- vanadium niobium oxide VNbO₄ (I-4m2, no. 119), substitutional N on the O site (next to 1 Nb and 2 V), 1 in 20: DFT (r2SCAN) unit-cell parameter c 9.423 Å, average distance from the dopant site to its 3 nearest neighbors 1.883 Å, per-atom volume change ΔV/V0 -1.666 %